DFT results

At the GGA-PBEsol level, zinc on the aluminum site (Zn_Al) (site 1 of 4) in NiCu₃Al₂ intermetallic in P3m1 (x_Zn = 25%) (remark: doubtful: the cells may be in different spin or electronic states, so their differences needn't come from the stated change) shows an average DOS within approximately ±0.4 eV of the Fermi level of 0.512 states/eV per atom and a net μ_spin per cell of 0.162 μB.
According to LDA, the AlInBSb₃(010) surface in Cm (6.2 Å thick film) has a computed band gap of 0.17 eV.
According to HSE, the lanthanum palladium zinc oxide La₂PdZnO₆ in R-3 has a unit-cell parameter a of 5.664 Å and a unit-cell parameter c of 13.29 Å.
At the HSE level, a (110)-oriented surface of tantalum tungsten vanadium carbide Ta₂W₂VC₅ in I4/mmm (4.4 Å thick film) shows an electron work function of 3.60 eV.
According to r²SCAN, a neutral cadmium antisite on the tellurium site (Cd_Te) (next to 4 Cd) in magnesium cadmium telluride MgCd₅Te₆ in P2 (supercell of 24 atoms) has a mean outward relaxation of the nearest neighbours around the defect of -0.107 Å and a largest displacement magnitude among host-lattice atoms of 0.989 Å.
At the PBEsol+D3(BJ) level, a (110)-oriented surface of strontium tin sulfide Sr₂SnS₃ in C2/c (10.8 Å thick film) shows a computed smallest direct gap of 2.047 eV.
At the r²SCAN level, the (100) surface of MgAg2GeS4 in I-4 (14.1 Å film) shows an ionisation energy of 6.28 eV.
At the SOGGA level, YPd₂Zn₄ intermetallic in P4₂/mnm shows an average DOS within approximately ±0.4 eV of the Fermi level of 0.374 states/eV per atom.